Simulation summary

We ran LC-ωPBE-D3(BJ)/SMD//B3LYP-D4 on the aqueous cleavage of the Si-O bond of SiF-O at a corner of the cage Si4O6, whose other corners bear H (a cluster model of SiO2) by water (helped by H3PO4) (3 further explicit waters, etchant at 1 mol/L, associative path) (remark: this method missed its lab check; the change with temperature is unreliable) and found that its log10 of the Eyring rate per bond in s⁻¹ (80 °C, 1 mol/L of etchant) is 6.3 and its log10 of the Eyring rate per bond in s⁻¹ (160 °C, 1 mol/L of etchant) is 5.5. When the reaction WOF4(g) + 3/2 N2H4(g) → W(s) + 3/2 N2(g) + H2O(g) + 4 HF(g) is calculated with ωB97M(2) with measured sublimation enthalpies (remark: the same calculation in ωB97M-V missed its lab check), the reaction enthalpy at 298 K is 0.46 eV. We ran r2SCAN meta-GGA on an O atom (bonded to 3 Ga at 1.87 to 1.95 Å) in glassy Ga2O3 (defect-free, quenched sample 7) (remark: such values missed their lab check; a learned potential made the glass) and found that its quadrupole coupling C_Q of ¹⁷O is 5.43 MHz and its field-gradient asymmetry η is 0.44. We ran a mean-field microkinetic model on optB88-vdW//rev-vdW-DF2 (worse than guessing on published processes) on Ru-on-Ru(10-15) thermal ALD (Ru(PhEt)(chd) → H2) (doses: 10 Pa for 2 s then 100 Pa for 10 s, with 5 s purges, PhEt: ethylbenzene, chd: 1,3-cyclohexadiene) (remark: this model missed its lab check; every site acts as a step edge in the model; the precursor already loosens a ligand as it lands; the model has no sink for the precursor's carbon, so any that stays limits growth; unlimited, CVD-like growth from an endless supply of gas, with solid C favoured; not yet steady) and found that its net Ru growth per cycle (200 °C) is 8.6 atoms/nm² and its net Ru growth per cycle (300 °C) is 700 atoms/nm². When the reaction Ru(acac)(CO)2* → Ru(acac)(CO)* + CO* on Al/Ru-terminated RuAl(110) (acac: acetylacetonate) is calculated with r2SCAN+rVV10//rev-vdW-DF2 (remark: the same calculation in rev-vdW-DF2 missed its lab check; the energy of spin polarization is rev-vdW-DF2's; the slab's lower magnetic state isn't used), the activation barrier from the adsorbed reactant is 0.24 eV. We ran rev-vdW-DF2 on r2SCAN+rVV10 geometries on one O2 molecule on free-standing monolayer 1H-MoS2 with one Mo vacancy (remark: r2SCAN+rVV10 missed its lab check on the few such cases measured; one such state, which may not be the lowest) and found that its energy relative to the free gas (dissociated and chemisorbed) is -1.42 eV. When Cr on Si's site in 3C-SiC in F-43m (net spin 1 μB at charge +1 and 2 μB at charge 0) is calculated with HISS + one-dimensional multiphonon theory with HSE06 coupling (remark: other routes probably dominate; such values missed their lab check badly, and real capture can be far faster), the direct multiphonon capture cross-section at 300 K (hole capture at charge 0) is 1.5e-22 cm². When Ge diffusion via vacancies in C2 Si1 Ti3 in P6_3/mmc, hexagonal (on Si's site, paired with a vacancy of Si) is calculated with optB86b-vdW on r2SCAN geometries (remark: the same calculation in r2SCAN missed its lab check; diffusion in real samples may be far faster), the activation energy of diffusion with equilibrium vacancies (against bulk Si) is 3.03 eV. When Si nitride Si-N scission by H3PO4 (Si(OH)F2-NHSiH3 cluster, aqueous phase) (3 further explicit waters, etchant at 1 mol/L, associative path) is calculated with ωB97M-V/C-PCM//B3LYP-D4 (remark: this method missed its lab check; ωB97M-V's Si-N barriers are far below those from measured etch rates), the Gibbs energy barrier at 25 °C (largest rise from the reactants or any minimum reached first) is 38.7 kJ/mol and the log10 of the Eyring rate per bond in s⁻¹ (25 °C, 1 mol/L of etchant) is 6.0. When antipolar orthorhombic Hf0.5Zr0.5O2 (Pbca) with 3.12% of the cations replaced by Y and 1.56% of the anions by F (stress-free, one quasi-random Zr16Hf15YO63F cell) is calculated with r2SCAN+rVV10 (remark: not checked against measurements), the computed band gap (counting any defect levels) is 4.5 eV. We ran r2SCAN+rVV10 on the band of the scissor of NH2 bonded to Si (4 modes per cell) at the reacting site after the step N-H* + SiMe3(NMe2) → N-SiMe3* + HNMe2 on a-Si3N4 with 4.3 NH2 sites/nm² and 4.3 NH sites/nm² (1.2 nm² cell) (remark: such values missed their lab check in r2SCAN+rVV10; one small patch, and a learned potential made the glass; the product may have lower forms) and found that its harmonic wavenumber of the band's lowest mode is 1531 cm-1, its harmonic wavenumber of the band's highest mode is 1587 cm-1, its harmonic wavenumber (as seen by a field normal to the surface) is 1556 cm-1 and its harmonic wavenumber (as seen by a field parallel to the surface) is 1550 cm-1. We ran rev-vdW-DF2 on the reaction Hf(N(CH3)2)3(Cp)* + H* → Hf(N(CH3)2)2(Cp)* + HN(CH3)2* on Hf/N-terminated HfN(100) (remark: this method puts whole depositions too far uphill) and found that its reaction energy (each species adsorbed separately) is -0.53 eV.